Simulation summary

L12 LaSn3 (+2.25% [001] uniaxial strain, lateral dimensions fixed) was studied in PBEsol, where its energy relative to the unstrained cell equals 3.765 meV/atom and its uniaxial stress, positive in tension equals 1.899 GPa.
In3Ga3PAs5 in Pmm2 (-0.75% uniaxial strain along [001]) was studied in r2SCAN, where its energy relative to the unstrained cell equals 0.314 meV/atom and its uniaxial stress, positive in tension equals -0.508 GPa.
Ga4SbAs3 in P-43m (+3% strain applied along the [110] axis) was studied in PET-OMAD-S (machine-learned potential), where its energy relative to the unstrained cell equals 5.876 meV/atom and its uniaxial stress, positive in tension equals 2.552 GPa.
Within CHGNet 0.3.0 (machine-learned potential), BaSrTi2O6 in Fm-3m (-2% uniaxial strain along [001]) is found to have an energy relative to the unstrained cell of 3.402 meV/atom and a uniaxial stress, positive in tension of -4.435 GPa.
Within PBE+D3(BJ), Mg2AsI in R3m ((0001)-plane biaxial strain: -1.5%) is found to have an energy relative to the unstrained cell of 3.881 meV/atom and a mean in-plane stress, positive in tension of -1.381 GPa.
Within PBE, a two-dimensional structure of HfZrS4 (biaxially strained in plane by +3%) is found to have an energy relative to the unstrained cell of 19.62 meV/atom and a mean in-plane stress, positive in tension of 2.529 N/m.
Within MACE-MPA-0 (machine-learned potential), K2CoNiF6 in P4/mmm ((001)-plane biaxial strain: +0.5%) is found to have an energy relative to the unstrained cell of 0.255 meV/atom and a mean in-plane stress, positive in tension of 0.574 GPa.
Within MACE-MPA-0 (machine-learned potential), tetragonal ZrOS (+1% strain applied along the [110] axis) is found to have an energy relative to the unstrained cell of 0.825 meV/atom and a uniaxial stress, positive in tension of 1.876 GPa.
Within SevenNet-0 (machine-learned potential), CdInGaO4 in Imma ((100)-plane biaxial strain: -2.25%) is found to have an energy relative to the unstrained cell of 9.662 meV/atom and a mean in-plane stress, positive in tension of -5.208 GPa.
Within PET-OMAD-S (machine-learned potential), Hf5NbN6 in P-3m1 (biaxially strained by +1% in the (0001) plane, cell otherwise fixed) is found to have an energy relative to the unstrained cell of 4.102 meV/atom and a mean in-plane stress, positive in tension of 5.836 GPa.
NbP in I41md ((100)-plane biaxial strain: -1.6%) was studied in PBEsol, where its energy relative to the unstrained cell equals 7.990 meV/atom and its mean in-plane stress, positive in tension equals -5.151 GPa.
alpha-LiH2N in I-4 (-1.5% biaxial strain in the (110) plane) was studied in r2SCAN, where its energy relative to the unstrained cell equals 0.740 meV/atom and its mean in-plane stress, positive in tension equals -1.020 GPa.